| crystal | symmetry | case | theory | remark | phononic thermal conductivity k_ph at 200 K [W/(m K)] | phononic thermal conductivity k_ph at 400 K [W/(m K)] | phononic thermal conductivity k_ph at 600 K [W/(m K)] |
|---|---|---|---|---|---|---|---|
| zinc-blende AlP | F-43m | B on Al's site, neutral, 1e20 defects/cm³ | HSE06 (partly with r2SCAN force constants) + T-matrix and Boltzmann transport | the same calculation in r2SCAN missed its lab check | 108 | 52.1 | 34.9 |